DFT results

compound, space group, system, theory, mean atomic volume [Å3/atom]
Y2Ag2MgSn, P3m1, -, PET-OMat-S (machine-learned potential), 24.3
FeCo2CSn, P4/mmm, +0.75% (001) biaxial strain, DFT-PBE, 11.6